{"compound": "hexagonal MoTiN2", "space_group": "P63/mmc, hexagonal", "system": "temperature: 300", "method": "DFT (r2SCAN)", "remark": "without scattering by electrons; metallic, and in good metals electrons carry most of the heat; the lattice part leaves out scattering by electrons, so may be too high", "highest principal lattice thermal conductivity (LTC) at 300 K from an r2SCAN phonon BTE calculation [W/m-K]": 7.68, "isotropic average of the lattice thermal conductivity tensor at 300 K without isotopic disorder (phonon Boltzmann equation, r2SCAN meta-GGA) [W/m-K]": 7.46, "r2SCAN-BTE κl ∥ a at 300 K [W/m-K]": 7.68, "lattice contribution to the thermal conductivity along b at 300 K (Boltzmann transport, r2SCAN meta-GGA) [W/m-K]": 7.68, "c-axis lattice thermal conductivity at 300 K from the Boltzmann transport equation with r2SCAN [W/m-K]": 5.56}
{"compound": "Mg2SiO4", "space_group": "Fd-3m", "method": "DFT (r2SCAN)", "highest principal lattice thermal conductivity (LTC) at 300 K from an r2SCAN phonon BTE calculation [W/m-K]": 33.37}
{"compound": "cubic CdMg3S4", "space_group": "P-43m, cubic", "method": "DFT (r2SCAN)", "highest principal lattice thermal conductivity (LTC) at 300 K from an r2SCAN phonon BTE calculation [W/m-K]": 12.86}
{"compound": "tetragonal GaCdAgTe3", "space_group": "I-42d, tetragonal", "system": "temperature: 300, grain: 20", "method": "r2SCAN+rVV10", "highest principal lattice thermal conductivity (LTC) at 300 K from an r2SCAN phonon BTE calculation [W/m-K]": 1.60, "isotropic average of the lattice thermal conductivity tensor at 300 K without isotopic disorder (phonon Boltzmann equation, r2SCAN meta-GGA) [W/m-K]": 1.54, "τ_4ph⁻¹/τ_tot⁻¹ for heat-carrying modes (r2SCAN-BTE, T = 300 K) [%]": 22.8, "mean free path above which phonons carry half of the heat at 300 K (Boltzmann transport, r²SCAN) [nm]": 92.3, "r2SCAN-BTE κl ∥ a at 300 K [W/m-K]": 1.60, "lattice contribution to the thermal conductivity along b at 300 K (Boltzmann transport, r2SCAN meta-GGA) [W/m-K]": 1.60}
{"compound": "monoclinic Al2Te3", "space_group": "Cc, monoclinic", "method": "r2SCAN+rVV10", "highest principal lattice thermal conductivity (LTC) at 300 K from an r2SCAN phonon BTE calculation [W/m-K]": 4.14}
{"compound": "orthorhombic SiTe", "space_group": "Cmc21, orthorhombic", "method": "r2SCAN+D4", "highest principal lattice thermal conductivity (LTC) at 300 K from an r2SCAN phonon BTE calculation [W/m-K]": 14.19}
{"compound": "monoclinic Pb2P2Se6", "space_group": "P21/c, monoclinic", "method": "r2SCAN+rVV10", "highest principal lattice thermal conductivity (LTC) at 300 K from an r2SCAN phonon BTE calculation [W/m-K]": 0.41}
{"compound": "alpha-quartz-type GaAsO4", "space_group": "P3121, trigonal", "method": "DFT (r2SCAN)", "highest principal lattice thermal conductivity (LTC) at 300 K from an r2SCAN phonon BTE calculation [W/m-K]": 5.96}
{"compound": "orthorhombic AlGaN2", "space_group": "Pna21, orthorhombic", "system": "temperature: 300", "method": "DFT (r2SCAN)", "highest principal lattice thermal conductivity (LTC) at 300 K from an r2SCAN phonon BTE calculation [W/m-K]": 111.11, "isotropic average of the lattice thermal conductivity tensor at 300 K without isotopic disorder (phonon Boltzmann equation, r2SCAN meta-GGA) [W/m-K]": 113.11, "τ_4ph⁻¹/τ_tot⁻¹ for heat-carrying modes (r2SCAN-BTE, T = 300 K) [%]": 2.0, "mean free path above which phonons carry half of the heat at 300 K (Boltzmann transport, r²SCAN) [nm]": 854.9, "r2SCAN-BTE κl ∥ a at 300 K [W/m-K]": 107.90, "lattice contribution to the thermal conductivity along b at 300 K (Boltzmann transport, r2SCAN meta-GGA) [W/m-K]": 107.06}
{"compound": "orthorhombic ScSmSe3", "space_group": "Cmcm, orthorhombic", "method": "DFT (r2SCAN)", "highest principal lattice thermal conductivity (LTC) at 300 K from an r2SCAN phonon BTE calculation [W/m-K]": 3.57, "r2SCAN lattice thermal conductivity for 50 nm grains normalized to the bulk value at 300 K [%]": 70.1}
{"compound": "CsLaZnTe3", "space_group": "Cmcm", "method": "r2SCAN+rVV10", "highest principal lattice thermal conductivity (LTC) at 300 K from an r2SCAN phonon BTE calculation [W/m-K]": 1.40}
{"compound": "Ga4As3P", "space_group": "P-43m", "method": "r2SCAN+rVV10", "highest principal lattice thermal conductivity (LTC) at 300 K from an r2SCAN phonon BTE calculation [W/m-K]": 39.45}
{"compound": "wulfenite (PbMoO4)", "space_group": "I41/a", "method": "DFT (r2SCAN)", "highest principal lattice thermal conductivity (LTC) at 300 K from an r2SCAN phonon BTE calculation [W/m-K]": 1.40}
{"compound": "trigonal PdK2C2", "space_group": "P-3m1, trigonal", "method": "DFT (r2SCAN)", "highest principal lattice thermal conductivity (LTC) at 300 K from an r2SCAN phonon BTE calculation [W/m-K]": 15.30}
{"compound": "Ca2HoTaO6", "space_group": "P21/c", "method": "DFT (r2SCAN)", "highest principal lattice thermal conductivity (LTC) at 300 K from an r2SCAN phonon BTE calculation [W/m-K]": 3.40}
{"compound": "rhombohedral AlZnAsSe", "space_group": "R3m, rhombohedral", "method": "DFT (r2SCAN)", "highest principal lattice thermal conductivity (LTC) at 300 K from an r2SCAN phonon BTE calculation [W/m-K]": 19.31}